Calculated properties

diffusion of subsurface F toward the Si-terminated PtSi(011) surface, b < a < c setting, least strongly bound atom of a 5.1 nm⁻² F adlayer (4/cell), the rest staying adsorbed, lowest-energy site 2.37–4.73 Å deep → lowest-energy site ≤ 2.37 Å deep by BEEF-vdW on rescaled rev-vdW-DF2 geometries (remark: not checked against measurements) → overall barrier height excluding zero-point energy 1.32 eV
heavily Tl-doped diamond (Fd-3m, doping concentration 2.8 × 10²¹ cm⁻³, 1.56% of C lattice sites), periodic charge-neutral doping, pristine r2SCAN lattice constants, SOC not included by r2SCAN meta-GGA (remark: not checked against measurements; the valence band edge is ill-defined) → computed mean energy of the lowest minority-spin impurity band in the gap above the valence band edge 0.77 eV, computed E_IB,bottom − E_V for the lowest minority-spin impurity band in the gap 0.55 eV, computed upper edge of the lowest minority-spin in-gap impurity band above the VBM 1.53 eV, degree of occupation of the lowest minority-spin impurity band in the forbidden gap 96 %, Tl character of the lowest minority spin in-gap impurity band 29 %, contribution of the neighbors of Tl to the lowest minority-spin impurity band in the gap 38 %